DFT results

r²SCAN+D3(BJ)-ATM run on ScGaGeSiO7 [P1, no. 1], biaxially strained by -2% in the (001) plane finished: electron effective mass = 0.49 m0